First-principles data

## Mg2Fe3Sn [No. 166]
DFT-r2SCAN results
sizes of spin moments (with spin-orbit coupling, Fe): 2.74 μB